First-principles data

HSE06 run on interstitial O near the a-Al2O3/a-InGaZnO4 interface, 0.8 Å into the amorphous InGaZnO4 from interface 1, bonded to 1 O at charge +2, bonded to 1 Al + 1 Ga + 1 Zn at charge -2 (remark: one site in one model; this method missed its lab check) finished: isotropic 17O hyperfine splitting constant of the atom bearing the most spin density, in the +1 charge state = -54.4 MHz
HSE06 run on Ga vacancy with added H near the interface of amorphous SiO2 on amorphous InGaZnO4 (model 2), 2.4 Å deep in a-InGaZnO4, measured from interface 1 (remark: one site in one model; the defect moves or rebonds away from this site; this method missed its lab check) finished: isotropic 17O hyperfine splitting constant of the atom bearing the most spin density, in the +1 charge state = -50.5 MHz